r2SCAN+rVV10 predicts that the reaction La-O-H* + Ti(OMe)4 → La-O-Ti(OMe)3* + MeOH (next cycle's ligand exchange; following O-H* + LaCp3 → O-La(C5H5)2* + CpH and then O-La(C5H5)2* + H2O → O-La(C5H5)(OH)* + CpH and then O-La(C5H5)(OH)* + H2O → O-La(OH)2* + CpH; the grafted La is bonded to two O and two OH of the surface) on α-cristobalite SiO2(101) with 4.9 single silanols per nm² (1.63 nm² cell) (remark: not checked against measurements; the starting surface has a lower form) has an adsorption energy prior to reaction (negative values indicate binding) of -2.43 eV, a ΔE_rxn (separated reactants → separated products) of -1.14 eV, a ΔE from infinitely separated reactants to infinitely separated products for the best of the sites tested of -1.25 eV, a ΔE_rxn from separated reactants to products still adsorbed on the surface of -1.89 eV and an E_des of the gas-phase product of 0.75 eV.